First-principles data

monoclinic BaGaO$_{5}$Sb (C2/c, no. 15) / HSE06 / calculated E$_{g}$ (direct): 3.76 eV / calculated energy gap including spin-orbit interaction: 3.73 eV / calculated direct band gap with SOC: 3.76 eV
Y4MnGa12 (Im-3m) / r2SCAN / Y-site V$_{zz}$: 2.61 ×10²¹ V/m² / (V$_{xx}$ − V$_{yy}$)/V$_{zz}$ at the Y site: 0.00 / Mn-site V$_{zz}$: 0.00 ×10²¹ V/m²